Calculated properties

Sn3CSi20 in P3m1 by MACE-MPA-0 (machine-learned potential) => C44 33.23 GPa, ω_max(Γ) of the simulation cell 510.1 cm^-1, ΔE_mix vs. P3m1 SnSi₅ and P3m1 CSi₅ -14.49 meV atom⁻¹
ordered InP₀.₅Sb₀.₅ in R-3m, rhombohedral by MACE-MPA-0 (machine-learned potential) => C44 34.89 GPa, Voigt-Reuss-Hill Poisson ratio ν_VRH 0.324, isotropic aggregate VP 3.635 km/s, vt (polycrystal) 1.856 km/s, Debye characteristic temperature from elastic data 211.9 K
In₄GaAlN₆ in P3m1, trigonal by GFN1-xTB (tight binding) => C44 26.56 GPa
ScBiAlGaO₆ in R3, rhombohedral by MACE-MPA-0 (machine-learned potential) => C44 61.29 GPa, ω_max(Γ) of the simulation cell 661.0 cm^-1, ΔE_mix vs. R3 ScBiAl₂O₆ and R3 ScBiGa₂O₆ 8.497 meV atom⁻¹, Voigt-Reuss-Hill Poisson ratio ν_VRH 0.291, isotropic aggregate VP 5.918 km/s, vt (polycrystal) 3.210 km/s